Computed values

At the r²SCAN level, RbOCN (Ima2) shows a net magnetization of 0.00 Bohr magnetons per atom.

According to r²SCAN, Cd2SiTe4 (I-4) has a bulk modulus B0 of 29 GPa.

According to r²SCAN, MgNiAl4 (Cmcm) has an rms Fermi velocity of 8.59 10⁵ m/s, a plasma frequency along the a axis of 7.09 eV, an intraband plasma frequency for b-axis polarisation of 4.30 eV and a Drude plasma frequency for E ∥ c of 6.07 eV.

According to HSE06, CaMn2O4 (Pbcm) has a net magnetization of 0.00 Bohr magnetons per atom.